Computed values

When an O atom (bonded to 3 In and 1 Ga; 3.14 Å from the defect) at interstitial H (charge -1; as a hydroxyl; nearest metals In at 2.4 Å, In at 2.5 Å, In at 2.8 Å, In at 2.9 Å and In at 2.9 Å) in amorphous oxide with a metal composition of In:Ga:Zn = 4:1:1 is calculated with r²SCAN (remark: not checked against measurements; a learned potential made the glass; it may ionize in a larger cell; metals trap two of the electrons, and in HSE06 such forms are almost never as stable as charge +1; includes a lasting rearrangement of the glass; without the cell's charged background, about 0.2 eV higher per unit of positive charge; with the core hole its sign may differ), the initial-state O 1s binding energy relative to the average for oxygen in the defect-free film is 0.26 eV and the defect-induced initial-state shift in the O 1s binding energy of the same atom is -0.07 eV.
When an O atom (neighbours Ga at 1.85 Å (which has 4 O), Zn at 1.90 Å (4 O), Ga at 1.90 Å (4 O)) in amorphous oxide with a metal composition of In:Ga:Zn = 1:3:6 (no defects, quench #4) is calculated with r²SCAN (remark: not checked against measurements; a learned potential made the glass), the initial-state O 1s binding energy relative to the average for oxygen in the defect-free film is 0.36 eV.
We ran transition-state theory with Eckart tunneling on ωB97M-V//ωB97X-D3(BJ) on the gas-phase protolysis WF6 + H2O2 → W(OOH)F5 + HF (remark: this method missed its lab check on rates) and found that its log10 k_HPL at 100 °C (k in cm³/molecule/s) is -25.1, its log10 k_HPL at 200 °C (k in cm³/molecule/s) is -22.7, its log10 k_HPL at 300 °C (k in cm³/molecule/s) is -21.1 and its log10 k_HPL at 400 °C (k in cm³/molecule/s) is -20.0.
When the [Zr(NO₃)(OH)(H₂O)₅]²⁺ complex in water (dodecahedral, singlet, ligand bound by 2 O; ligand, in any protonation state: nitrate) is calculated with ωB97M-V/SMD//B3LYP-D4 with no outer waters, the IAO charge on Zr is 1.81 e, the NO₃ ligand charge (IAO) is -0.56 e, the average IAO charge per water ligand is 0.23 e, the net IAO charge on coordinated hydroxide is -0.37 e and the IAO partial charge of the most positively charged hydrogen atom is 0.454 e.
We ran r2SCAN+rVV10 on a parallel bilayer of PtSe2 on GaSe with its upper layer shifted 5/12 of the cell's long diagonal from AbbA AbC stacking (sites lettered from the bottom, anions in capitals, strained to a common lattice, AbbA BcA is at 1/3) (remark: not checked against measurements) and found that its ΔE_stack (reference: AbbA BcA) is 9.41 meV per unit cell, its interlayer separation measured between the facing planes of atoms is 3.245 Å and its potential step (top vacuum minus bottom vacuum) is -182.5 mV.
We ran rev-vdW-DF2 on a 5-layer stack of MoS2 in AbA BcB CaC BcB AbA stacking (registry given bottom first, anions in caps) (remark: not checked against measurements) and found that its calculated electronic band gap is 0.94 eV.
When the gas-phase dissociative ionization e⁻ + XeF → Xe + F⁺ + 2 e⁻ is calculated with PBE0-D3(BJ)//ωB97X-D3(BJ) (remark: not checked against measurements), the 0 K thermochemical threshold energy is 17.81 eV.
We ran collision-limit rate theory on r2SCAN-D4//ωB97X-D3(BJ) on the ligand-exchange pathway from ZrF₄ + AlH(CH₃)₂ to ZrHF₃ + Al(CH₃)₂F in the gas phase (remark: not checked against measurements; no saddle was found, and the real rate may be far lower; the pair may be trapped as a complex) and found that its upper limit to log₁₀ k at 100 °C (high-pressure limit, k in cm³ molecule⁻¹ s⁻¹) is -12.8, its upper limit to log₁₀ k at 200 °C (high-pressure limit, k in cm³ molecule⁻¹ s⁻¹) is -11.9, its upper limit to log₁₀ k at 300 °C (high-pressure limit, k in cm³ molecule⁻¹ s⁻¹) is -11.3 and its upper limit to log₁₀ k at 400 °C (high-pressure limit, k in cm³ molecule⁻¹ s⁻¹) is -10.9.
When Zn at the bcc Mo Σ9 (221)[1-10] symmetric tilt GB (Mo-site substitution at the loosest site, GB area per solute 0.89 nm²) is calculated with r²SCAN (remark: this method missed its lab check), the impurity segregation energy with respect to the substitutional position in bulk Mo (negative = attractive) is -0.37 eV.
When aqueous [Ru(C2H5O7P2)(OH)(H2O)3]⁻ (octahedral, doublet, ligand bound by 2 phosphoryl O, protonated at alcohol O and phosphoryl O; ligand, in any protonation state: 1-hydroxyethane-1,1-diphosphonate) is calculated with B3LYP-D4/C-PCM with no outer waters, the highest vibrational wavenumber in the harmonic approximation is 3799 cm-1.
We ran PBEsol ΔSCF on r2SCAN+rVV10 geometries on a Ta atom (bonded to 5 F, and to 3 O of the surface) of intact adsorbed TaF5 on amorphous Al2O3 with 7.2 OH per nm² (coverage 0.90 per nm²) (remark: its lab check passed, but had no case like this; one small patch, and a learned potential made the glass; the surface is metastable, as it has a lower form; its calibration, in a metal, may not carry over; a bond of the surface opens; less sure for a transition metal in a compound) and found that its Ta 4f7/2 binding energy (referenced to the vacuum level of the adsorbate-free surface, calibrated to one measured line) is 32.00 eV.
When thermal ALD of NiSi2 on Si-terminated NiSi2(111) from Ni(Me-amd)2, then SiH2Cl2 (doses: 10 Pa for 2 s then 100 Pa for 10 s, with 5 s purges, Me-amd: N,N'-dimethylacetamidinate) is calculated with a mean-field microkinetic model on optB88-vdW//rev-vdW-DF2 (worse than guessing on published processes) (remark: this model missed its lab check; growth from the precursor alone may be false; the precursor already loosens a ligand as it lands; the model has no sink for the precursor's carbon, so any that stays limits growth; saturation is unsure, as dense layers rebuild the surface; unlimited, CVD-like growth from an endless supply of gas, off the film's composition, with solid C favoured), the net Ni GPC at 300 °C is 0.90 atoms/nm², the net Si GPC at 300 °C is 0.23 atoms/nm², the net Ni GPC at 400 °C is 13 atoms/nm² and the net Si GPC at 400 °C is 5.2 atoms/nm².
When the reaction O-H* + HfCl4 → O-HfCl3* + HCl at a full inhibitor layer of acetylacetone (enol) (bound by Hacac + OH* → C5H7O2* + H2O; 3.1 per nm²) on amorphous Ta₂O₅ surface bearing 4.7 OH groups per nm² (lateral cell area 1.27 nm², under 10 Pa of gas) is calculated with transition-state theory on ωB97M-V//r2SCAN+rVV10 (remark: not checked against measurements; one patch of a glass that a learned potential made; the slab has a lower form; with estimated vibrations), the Arrhenius activation energy of the surface reaction starting from the adsorbed state at 250 °C is 0.86 eV, the log10(k/s⁻¹) from the adsorbed state at 250 °C is 4.8, the log10 of the rate constant of the reverse reaction in s⁻¹ at 250 °C is 4.6, the Arrhenius desorption energy E_des of the gaseous product, T = 250 °C is 0.33 eV, the log10 of the first-order rate constant for desorption of the gaseous product in s⁻¹ at 250 °C is 12.3 and the log10 of the reaction probability at 250 °C is 0.0.
We ran LAK on La2BiN (space group P4/nmm) (r2SCAN structure) (remark: without dispersion, so weakly bound layers or chains may lie too far apart; its Fermi surface is small, so slight doping could change this greatly; it has a gap, or nearly one, in some functional, so may be no metal) and found that its (ρ₀λ)_a, constant mean free path is 514 ×10⁻¹⁶ Ω m², its ρλ along the c axis at constant λ is 562 ×10⁻¹⁶ Ω m² and its resistivity times electron mean free path (same λ for all states, from the directional mean of the conductivity) is 529 ×10⁻¹⁶ Ω m².
We ran r²SCAN on the point defect Au(Ge) in ordered Ge₀.₂₅Si₀.₇₅ (space group P-4m2) (ordered phase of the alloy) (remark: the spin is unsure) and found that its unpaired electron count at charge 0 is 1, its unpaired electron count at charge -1 is 0.0 and its local magnetic moment on the Au atom in charge state 0, within its PAW sphere is 0.12 Bohr magnetons.
When a C atom (bonded to 2 C and N) of intact adsorbed aniline on GaN(10-10) (clean surface) (at a coverage of 1.01/nm²) is calculated with HSE06 ΔSCF on r2SCAN+rVV10 geometries (remark: its lab check passed, but had no case like this; less sure, as electrons probably drifted into a level that the hole pulls down), the C 1s binding energy (referenced to the vacuum level of the adsorbate-free surface, calibrated to one measured line) is 291.52 eV.